Simulation summary

- ferroelectric orthorhombic HfO$_{2}$, carbon-strontium pair (C$_{\mathrm{O}}$–Sr$_{\mathrm{Hf}}$), in its lowest form at each charge: r²SCAN (remark: the supercell may bias an open shell's anisotropy; not checked against measurements) lowest principal value of the elastic dipole tensor for q = +1, E$_{F}$ = E$_{VBM}$ (positive = expansive) 16.0 eV, intermediate principal double-force moment of the defect (elastic dipole, positive = expansive), charge +1, Fermi level at the top of the valence band 20.0 eV, elastic dipole tensor, max. principal value (q = +1, E$_{F}$ at VBM, > 0 for expansion) 29.0 eV
- bilayer of HfSSe (Se-Hf-S from the bottom) on HfSSe (S-Hf-Se from the bottom) in AbC AbC stacking, sites lettered from the bottom, anions in capitals: optB86b-vdW (remark: not checked against measurements) absolute VBM position (referenced to the vacuum above) -5.842 eV, E$_{C}$ − E$_{vac}$,top -5.202 eV
- perovskite cell of 8 SrZrO$_{3}$ units with 1 of its strontium atoms replaced by cadmium, stress-free, space group Pm, pseudocubic axes a ≤ b ≤ c, single domain at 0 K and fixed strain: GGA-PBEsol (remark: not checked against measurements; the cell is polar, so this may be a frozen ferroelectric's response) secant permittivity along a between ±1 MV/cm 39.0, P$_{ind}$ at 1 MV/cm along the less polarizable of +a and −a 3.32 μC/cm2, ESD at 1 MV/cm along a (stiffer bias polarity) 1.65 J/cm³, induced polarization P$_{ind}$ (1 MV/cm, E ∥ a, softer sense) 3.41 μC/cm2, energy storage density (ESD) at 1 MV/cm in the softer of the ±a directions 1.70 J/cm³
- ligand-exchange pathway from Al(CH$_{3}$)$_{2}$Cl + SiH(CH$_{3}$)$_{3}$ to AlH(CH$_{3}$)Cl + Si(CH$_{3}$)$_{4}$ in the gas phase: ωB97X-D3(BJ) length of the reacting Al–C bond in the first reactant 1.94 Å, Mayer bond index for the Al-C bond that reacts in the first reactant 1.10, Hirshfeld charge of Al in the first reactant 0.58 e, length of the silicon–hydrogen bond that reacts in the second reactant 1.49 Å, MBO of the reacting Si–H bond in reactant 2 0.94, Hirshfeld atomic charge q(Si) in the second reactant 0.36 e